First-principles data

Task: estimate the AK13 result for TlNbO$_4$ (Pnc2, No. 30).
Answer: mean high-frequency relative permittivity 5.711 and long-wavelength refractive index n$_∞$ averaged over polarisation directions 2.390

Q: What does HSE06 give for ordered Ge$_{0.25}$Sn$_{0.75}$O$_2$ (C2/m, No. 12)?
A: The theoretical minimum direct band gap is 2.817 eV.

Q: What does PET-OMat-S (machine-learned potential) give for BaAg4As2 (R-3m)?
A: The bulk modulus B$_0$ is 58 GPa.

Q: What does BEEF-vdW give for ordered Ag$_2$ZnIn$_{0.5}$Ga$_{0.5}$ (Cmmm, No. 65)?
A: The DOS within ~0.2 eV of E$_F$ is 0.314 states/eV per atom.